Computed values

## Mn2LaSi2 (space group I4/mmm), (1 0 1) surface plane, 11.1 Å film
DFT-PBEsol results
electronic density of states near the Fermi level (within about 0.2 eV): 0.776 states/eV per atom
spin polarisation of the electronic states near the Fermi level: -7.14 %
highest spin magnetic moment among all atomic sites: 2.583 Bohr magnetons

## ordered Mg0.5Cd0.5Cr2Se4 (space group F-43m)
mBJ results
highest spin magnetic moment among all atomic sites: 2.862 Bohr magnetons

## Pb2TeS (space group R-3m), (11-20) surface, 4.4 Å film
DFT (r2SCAN) results
ionization potential (IP): 4.95 eV

## InAlN2 (space group Pmn21)
DFT-PBE results
K_0: 152 GPa

## Al2PdAg (space group Fm-3m)
DFT (r2SCAN) results
electronic density of states near the Fermi level (within about 0.4 eV): 0.189 states/eV per atom

## ordered GaSe0.5S0.5, V_{Se} (q = 0) in a sheet, 48-atom cell
AM05 results
ionization potential (IP): 5.38 eV

## Al2SrB2O7 (space group R32), V_{Al} (q = 0), 36-atom cell
DFT-PBEsol results
M_tot per cell: 3 Bohr magnetons
highest spin magnetic moment among all atomic sites: 0.657 Bohr magnetons

## ordered BiSbSe0.5Te2.5, Te_{Sb} (q = 0) (next to 6 Te) in a sheet, 20-atom cell, from the pure elements
MACE-MPA-0 (machine-learned potential) results
energy of formation: 0.84 eV

## Na2CoGaO4 (space group C2/m), (010) surface, 7.3 Å film
r2SCAN+rVV10 results
ionization potential (IP): 3.82 eV

## ordered Sn0.25Ge0.75Se (space group Pm-3m)
MACE-MPA-0 (machine-learned potential) results
highest Gamma-point phonon wavenumber of the calculated cell: 124.8 cm-1

## SnSi3C4 (space group P3m1), (11-20) surface, 8.0 Å film
DFT-PBEsol results
theoretical energy gap: 0.30 eV

## MoW2TaSe8 (space group Pmm2), W_{Se} (q = 0) (site 1 of 4), 24-atom cell
optB88-vdW results
electronic density of states near the Fermi level (within about 0.4 eV): 0.091 states/eV per atom